DFT results

gas-phase dissociative electron attachment e⁻ + ZnMe(nBu) → ZnMe + nBu⁻ by B2GP-PLYP-D3(BJ)//ωB97X-D3(BJ) (remark: not checked against measurements) → thermochemical threshold energy at 0 K 2.99 eV
the gas-phase dissociative electron attachment e⁻ + B(OEt) → B + OEt⁻ by CCSD(T)//ωB97X-D3(BJ) (remark: not checked against measurements) → thermochemical threshold energy at 0 K 4.54 eV